DFT results

1. Ga4Na (I4/mmm, tetragonal): r2SCAN ε′(633 nm) 1.6, optical dielectric constant (imaginary part, 633 nm) 21
2. K3NaU2S6 (C2/m): r²SCAN+rVV10 n(K 3p) per atom summed over filled states 6.0, centre of gravity of the occupied K 3p states with respect to the Fermi energy -14.44 eV, n(U 6d) per atom summed over filled states 2.4, n(U 5f) per atom summed over filled states 2.9, centre of gravity of the occupied U 5f states with respect to the Fermi energy -1.19 eV, n(S 3p) per atom summed over filled states 4.7
3. K3Y2ScO6 (C2/m): HSE06 computed E_gap 5.50 eV
4. Rh4Al (I4/m): r2SCAN orbital-resolved DOS at E_F for Rh 4d (eV⁻¹ per Rh atom) 1.26, orbital-resolved DOS at E_F for Al 3p (eV⁻¹ per Al atom) 0.13
5. Mn3GeC (Pm-3m, cubic): r2SCAN imaginary part of the dielectric constant due to interband transitions at 0.5 eV 49, imaginary part of the dielectric constant due to interband transitions at 0.75 eV 37, imaginary part of the dielectric constant due to interband transitions at 1 eV 56, imaginary part of the dielectric constant due to interband transitions at 1.25 eV 40, imaginary part of the dielectric constant due to interband transitions at 1.5 eV 27, imaginary part of the dielectric constant due to interband transitions at 2 eV 19
6. C4H6O3 (P2_1/c, monoclinic): r²SCAN + SOC band gap E_g including spin-orbit coupling (r2SCAN) 5.08 eV
7. BaSbO2At (Cmcm, orthorhombic): r²SCAN+rVV10 Sb–O nearest-neighbor distance 2.11 Å, Ba–O nearest-neighbor distance 2.71 Å, Ba–At nearest-neighbor distance 3.55 Å
8. C17H17NO5 (P-1, triclinic): HSE06 computed smallest direct gap 4.10 eV, computed fundamental gap including spin–orbit effects 4.08 eV